Computed values

Rh4AuMg3 (space group I4_1/amd), P = 10 GPa
functional: r²SCAN
average volume per atom: 14.1 A^3/atom

NiPbBr6 (space group R-3)
functional: HSE06
average volume per atom: 29.4 A^3/atom